Computed values

As measured, unstrained Y2O3 (Ia-3) has a band gap of 5.6 eV (approximate). Within LDA, A-type Y2O3 ((10-10) in-plane biaxial strain of +2%, no out-of-plane cell relaxation) is found to have a calculated E_gap of 4.03 eV.

hexagonal Au2AgSn [#187] was studied in PET-OMat-S (machine-learned potential), where its cell volume per atom equals 22.5 Å3/atom.

Within PBE, orthorhombic ordered Si0.5Ge0.5O2 [#65] is found to have a static k value of 13.4.

tetragonal HfSi3O8 [#81] was studied in PBE, where its cell volume per atom equals 18.7 Å3/atom.